DFT results

## (101) surface of α-cristobalite SiO$_{2}$ with 4.9 Q³ silanols per nm², reaction La-O-H* + ZnEt2 → La-O-ZnEt* + C2H6 (next cycle's ligand exchange; following O-H* + LaCp3 → O-La(C5H5)2* + CpH and then O-La(C5H5)2* + H2O → O-La(C5H5)(OH)* + CpH and then O-La(C5H5)(OH)* + H2O → O-La(OH)2* + CpH; the grafted La is bonded to two O and two OH of the surface), periodic cell with a 1.63 nm² cross section
transition-state theory on r²SCAN+rVV10 results
remark: this method missed its lab check on barriers; a higher saddle may lie on the way; other bonds change too; the starting surface has a lower form
base-10 logarithm of the forward reaction rate constant (s⁻¹) from the adsorbed complex at 100 °C: 5.9
base-10 logarithm of the forward reaction rate constant (s⁻¹) from the adsorbed complex at 200 °C: 7.4
base-10 logarithm of the forward reaction rate constant (s⁻¹) from the adsorbed complex at 300 °C: 8.4
base-10 logarithm of the forward reaction rate constant (s⁻¹) from the adsorbed complex at 400 °C: 9.1

## (2×1)-reconstructed Si(001) slab with the remaining surface sites capped by Cl atoms, reaction GeH3SiH3(g) → GeH2SiH3* + H* (dissociative adsorption) at the two atoms of one dimer (bare Si and bare Si), periodic cell with a 2.36 nm² cross section
transition-state theory on rev-vdW-DF2//r²SCAN+rVV10 results
remark: r2SCAN+rVV10 missed its lab check on barriers
base-10 logarithm of the forward reaction rate constant (s⁻¹) from the adsorbed complex at 800 °C: 10.9
base-10 logarithm of the forward reaction rate constant (s⁻¹) from the adsorbed complex at 1000 °C: 11.1